Calculated properties

When Pd3S8 (R-3) is calculated with r²SCAN+rVV10, the G is 23 GPa and the Young's modulus is 64 GPa. We ran r2SCAN on YAlO3 perovskite and found that its G is 125 GPa and its Young's modulus is 314 GPa. We ran r2SCAN on La3Zn3Si2 (Cmcm, orthorhombic) and found that its G is 39 GPa and its Young's modulus is 97 GPa. We ran r2SCAN on Ta5Ru6Rh (Immm) and found that its G is 104 GPa and its Young's modulus is 277 GPa. We ran r2SCAN on LaCuGe2 (Cmcm, orthorhombic) and found that its G is 47 GPa and its Young's modulus is 120 GPa. We ran PBEsol on Pm4HgSe3 (I4/mmm, tetragonal) and found that its G is 39 GPa and its Young's modulus is 99 GPa. When ottemannite (Sn2S3) (Pnma) is calculated with r2SCAN, the G is 15 GPa and the Young's modulus is 36 GPa. When ordered Sc0.5Ga0.5N (P3m1, trigonal) is calculated with r2SCAN, the G is 94 GPa and the Young's modulus is 240 GPa. We ran r2SCAN on Ta2NbOs (Fm-3m, cubic) and found that its G is 108 GPa and its Young's modulus is 284 GPa. We ran r²SCAN+rVV10 on Tl4PbSe3 (I4/mcm, tetragonal) and found that its G is 18 GPa and its Young's modulus is 48 GPa. We ran r2SCAN on W5CoB18 (P3m1, trigonal) and found that its G is 197 GPa and its Young's modulus is 479 GPa. We ran r²SCAN+U on CaNiO3 (P6322, hexagonal) and found that its G is 58 GPa and its Young's modulus is 151 GPa.